First-principles data

* bare Ru(0001) versus amorphous HfO2 with 6.7 OH per nm², initial uptake of tetrakis(tert-butoxo)hafnium after the inhibitor bis(dimethylamino)dimethylsilane (100 Pa; a layer with a one-molecule gap in each cell wherever it stays), precursor at 10 Pa: transition-state theory on rev-vdW-DF2//r²SCAN+rVV10 (no better than guessing on published processes) (remark: this method missed its lab check on sticking probabilities; first steps on ideal surfaces, not a film's selectivity; one patch of a glass that a learned potential made; this approach missed its lab check on selectivity; uptake on HfO2 is rough; uptake on Ru(0001) may be too high) log10 of the relative uptake rate on Ru(0001) versus HfO₂ at 150 °C 1.0, log10 of the relative uptake rate on Ru(0001) versus HfO₂ at 250 °C 1.1, log10 of the relative uptake rate on Ru(0001) versus HfO₂ at 350 °C 1.2